Computed values

## La8CoRu2 (C2/m)
r²SCAN results
shortest La–Co bond length: 2.59 Å
shortest La–Ru bond length: 2.60 Å

## monoclinic Cs₂Li₂BaI₆ (C2/m)
r2SCAN+rVV10 results
shortest Li–I bond length: 2.61 Å
shortest Ba–I bond length: 3.38 Å
shortest Cs–I bond length: 3.83 Å

## orthorhombic K₂UOSe₃ (Immm)
r2SCAN+rVV10 results
shortest U–O bond length: 2.07 Å
shortest U–Se bond length: 2.63 Å
shortest K–Se bond length: 3.29 Å

## VNiSb (P4/nmm)
r²SCAN results
shortest Ni–Sb bond length: 2.60 Å
shortest V–Ni bond length: 2.65 Å

## tetragonal SrPt₂InSi (P4/nmm)
r²SCAN results
shortest Pt–Si bond length: 2.36 Å
shortest Pt–In bond length: 2.81 Å
shortest Sr–Pt bond length: 3.28 Å

## tetragonal Rh₄AuAl₅ (P4/mmm)
r²SCAN results
shortest Rh–Al bond length: 2.57 Å
shortest Au–Al bond length: 2.76 Å

## hexagonal Sc₂Ni₄P₃ (P6̄2m)
r²SCAN results
shortest Ni–P bond length: 2.13 Å
shortest Sc–P bond length: 2.55 Å

## Zr2WPt (P4/mmm)
r²SCAN results
shortest Zr–W bond length: 2.87 Å
shortest Zr–Pt bond length: 2.91 Å